crystal, space group, system, method, CBM depth below vacuum [eV]
HgZn4S3Se2, "Imm2, orthorhombic", "(100) surface, 3.9 Å thick", PBEsol, 3.75